r2SCAN+rVV10 run on tetragonal Y2AgSb4 (#115) finished: real part of the dielectric function at 633 nm = -0.45, ε2 at 633 nm = 9.8
DFT (r2SCAN) run on hexagonal Nd5Si3C (#193) finished: real part of the dielectric function at 633 nm = 5.9, ε2 at 633 nm = 15
DFT (r2SCAN) run on tetragonal Hf2MoAg (#123) finished: real part of the dielectric function at 633 nm = 1.1, ε2 at 633 nm = 17
DFT (r2SCAN) run on orthorhombic Sr3Ag4Sn4 (#71) finished: real part of the dielectric function at 633 nm = 5.0, ε2 at 633 nm = 11